Computed values

## RbKH2S2O6 (P1), 1 + 1 superlattice
hybrid DFT (HSE06) results
mean nearest-neighbour (NN) distance of rubidium for a coordination number of 8: 3.037 angstrom